Simulation summary

r2SCAN+U predicts that CrZnSiO₅ (space group P1̄) has a bulk modulus of 138 GPa.
DFT-r2SCAN gives FeGeO (space group Amm2) a mean Bader charge (Fe) of 1.16 e, a mean Bader charge (Ge) of 0.08 e and a mean Bader charge (O) of -1.24 e.
r2SCAN with spin–orbit coupling predicts that C₅H₁₂CuIN₂S (space group P1̄) has a valence spin splitting of 0.00 meV, a valence spin splitting coefficient α of 0.00 eV Å, a conduction spin splitting of 0.00 meV and a conduction spin splitting coefficient α of 0.00 eV Å.
DFT-r2SCAN predicts that Pd₁₂TaY₃ (space group P4/mmm) has a reflectance (450 nm) of 55 %, a reflectance (550 nm) of 54 %, a reflectance (633 nm) of 56 % and a reflectance (650 nm) of 56 %.
r2SCAN+U gives Ni₃Mn₂TiP₆O₂₄ (space group P1) a largest spin moment within a sphere of 3.50 μB.
r2SCAN shifted to the HSE06 gap gives Rb₂CsF₃ (space group Immm) an onset of direct absorption at 1 per μm of 7.67 eV, a theoretical onset above band gap of 0.36 eV, an onset of direct absorption at 10 per μm of 8.55 eV, a direct absorption at 589 nm of 0.00 per μm and an efficiency of an ideal solar cell 0.5 μm thick by direct absorption of 0.0 %.
r2SCAN+rVV10 gives PtRbP (space group P6̄m2) a field gradient Vzz (Rb) of -9.74 ×10²¹ V/m², a field gradient's asymmetry (Rb) of 0.00, a quadrupole coupling size (Rb) of 31.4 MHz, a highest NQR line (Rb) of 15.7 MHz, a field gradient Vzz (P) of 2.29 ×10²¹ V/m² and a field gradient's asymmetry (P) of 0.00.
DFT-r2SCAN gives Zn₂AgPd₈ (space group C2/m) a mean interband ε2 from 800 to 2500 nm of 50.